First-principles data

We ran DFT-HSE06 on a neutral vacancy on the Ca sublattice (site 1 of 2) in rhombohedral Ca4MgSe5 [#166] (30-atom simulation cell) and found that its theoretical widest band gap in the vicinity of the Fermi level is 3.107 eV and its theoretical electronic gap between occupied and empty levels is 0.000 eV.

We ran DD-r²SCANH on a neutral vacancy on the In sublattice (site 1 of 2) in trigonal Sc3In2Al3N8 [#156] (48-atom simulation cell) (remark: doubtful) and found that its theoretical widest band gap in the vicinity of the Fermi level is 1.032 eV.

We ran DD-PBE0 on In at the Ga position (next to 4 Sb) in triclinic Ga4Al2AsSb5 [#1] (1-in-12 replacement) and found that its theoretical widest band gap in the vicinity of the Fermi level is 0.774 eV and its theoretical electronic gap between occupied and empty levels is 0.774 eV.

We ran DFT-HSE06 on Ru at the Ge position in kesterite copper zinc germanium sulfide (1-in-4 replacement) and found that its theoretical widest band gap in the vicinity of the Fermi level is 1.409 eV and its theoretical electronic gap between occupied and empty levels is 1.409 eV. As measured, undoped Cu2ZnGeS4 (kesterite, I-4) has a band gap of 1.85 eV (direct).

We ran rev-vdW-DF2 on triclinic BiAs2S4 [#1] and found that its theoretical widest band gap in the vicinity of the Fermi level is 1.303 eV and its theoretical electronic gap between occupied and empty levels is 1.303 eV.

We ran AM05 on Tl substituting for Ga (site 1 of 2) in InGa3Al2As6 [C2] (1 in 12) and found that its theoretical widest band gap in the vicinity of the Fermi level is 0.637 eV and its theoretical electronic gap between occupied and empty levels is 0.637 eV.

We ran DFT-r2SCAN on neutral Ag on the Y site in rhombohedral Ca3Y3AgS8 [#166] (30-atom simulation cell) and found that its theoretical widest band gap in the vicinity of the Fermi level is 0.511 eV and its theoretical electronic gap between occupied and empty levels is 0.088 eV.

We ran MS1 on a neutral vacancy on the Sb sublattice in triclinic HSbS2 [#2] (32-atom simulation cell) and found that its theoretical widest band gap in the vicinity of the Fermi level is 0.517 eV and its theoretical electronic gap between occupied and empty levels is 0.253 eV.